First-principles data

crystal, space group, system, theory, remark, result
gaseous IrOBr3, -, name: tribromooxoiridium, ωB97M-V//ωB97X-D3(BJ), not checked against measurements, IP_vert 9.79 eV; adiabatic IP 9.67 eV; EA_vert 3.07 eV; AEA 3.69 eV; vertical photodetachment energy of the anion 4.47 eV
decomposition of surface-bound CH₃CH₂O to surface-bound CH₃CHO and hydrogen adatom on Mo(110), -, -, optB88-vdW//rev-vdW-DF2, the same calculation in rev-vdW-DF2 missed its lab check, transition-state energy relative to the adsorbed reactant 0.89 eV
alpha-quartz silica, -, "C-on-O substitution, charge -2, atom: Si with 3 O at 1.63 to 1.65 Å and 1 C at 1.78 Å, part of the defect", r²SCAN, -, Si Bader charge q (ground state) 3.11 e; Δq_Bader(Si) relative to the pristine bulk -0.12 e
"Si0.5Ge0.5(100)-(2×1), with one H on each dimer atom", -, "C atom (in CH3; bonded to 3 H, and to Si of the surface; one of 2 alike) of reacted InMe3 (split into CH3In (on Ge) and 2 × CH3 (on Si)), coverage 0.82 per nm²", r2SCAN+rVV10, one random arrangement of the alloy; other products may be lower, carbon–hydrogen bond length 1.09 Å; d(C–Si_surf) 1.90 Å; height above the topmost non-hydrogen atom of the adsorbate-free surface 1.8 Å
InGaZnO₄ with an amorphous structure, -, "O atom (bonded to 3 In at 2.06 to 2.13 Å), defect-free quenched configuration #4", r2SCAN with semicore states, such values missed their lab check; a learned potential made the glass, ¹⁷O QCC (C_Q) 4.75 MHz
amorphous Al2O3 with 7.2 OH per nm², -, "reaction C2H5S* + H* → EtSH at a full inhibitor layer of ethanethiol (bound by EtSH + OH* → C2H5S* + H2O; 4.5 per nm²), 1.11 nm² cell", transition-state theory on r2SCAN+rVV10, this method missed its lab check on layers' densities and losses; one patch of a glass that a learned potential made; the slab has a lower form; with estimated vibrations, kB T² d ln k_des/dT for the gaseous product at 250 °C 0.99 eV; log10 of the prefactor of desorption of the gaseous product in s⁻¹ at 250 °C 17.3; log10(k_des/s⁻¹) of the gaseous product at 250 °C 7.7
bare Ru(101̄0) surface, -, "reaction SiMe3(NMe2) → SiMe3* + NMe2* (SiMe3(NMe2) = (dimethylamino)trimethylsilane), A = 0.92 nm² per cell", optB88-vdW//r2SCAN+rVV10, not checked against measurements; its electronic state is in doubt; r2SCAN+rVV10's magnetism here may be an artefact, "final-state energy with products adsorbed, relative to reactants at infinite separation -1.68 eV"
gas-phase dissociative electron attachment e⁻ + ZrMe → Zr + CH3⁻, -, -, CCSD(T)//ωB97X-D3(BJ), not checked against measurements; a ground state's spin is unsure; spin-contaminated; an atom's spin-orbit lowering may be too small, thermochemical reaction threshold ΔE(0 K) 2.52 eV
Pca2₁ Hf₀.₅Zr₀.₅O₂ with Y on 6.25% and Ta on 6.25% of the cation sites, -, "(001) film, +2% epitaxial strain, one Hf₁₄Zr₁₄Y₂Ta₂O₆₄ SQS supercell", r2SCAN+rVV10, -, "Y effective coordination number 6.7; d_mean(Y), bond length 2.279 Å; Hf effective coordination number 6.5; d_mean(Hf), bond length 2.140 Å; Zr effective coordination number 6.6; d_mean(Zr), bond length 2.158 Å"
gas-phase reaction Si(tBu)(NMe2)3 → SiH(NMe2)3 + Me2C=CH2, -, -, ωB97M(2)//PBE0-D3(BJ), not checked against measurements, ΔH(298 K) of reaction 91.5 kJ/mol
monoclinic HfO2, P21/c, "La on Hf's site, net spin 2 μB at charge +1 and 1 μB at charge 0", HSE, the same atoms are lower as another defect; from an extrapolated curve; such values missed their lab check, "E_rel (q = +1, from the q = 0 geometry) 1.13 eV; Huang–Rhys factor in charge state +1, starting from the geometry of charge state 0 31"
copper (Cu), Fm3̄m, "freestanding 3.1 nm thick membrane with (111) surface orientation, made, slab of 15 atomic layers, ordered N adlayer (9 atoms/nm²) on the top surface, 300 K, transport along [101̄]", RPBE on rescaled r2SCAN geometries, not checked against measurements, ballistic conductance per unit width at E − EF = -0.2 eV 31.1 G₀/nm; ballistic conductance per unit width at E − EF = -0.1 eV 31.8 G₀/nm; ballistic conductance per unit width at E − EF = +0.1 eV 32.2 G₀/nm; ballistic conductance per unit width at E − EF = +0.2 eV 31.0 G₀/nm